[WC] ordered SnSe1.25S0.75 in #8 (remark: doubtful: it includes the strain energy of another functional's geometry): formation energy referenced to the Fd-3m phases of SnS2 and SnSe2 = 3.412 meV/atom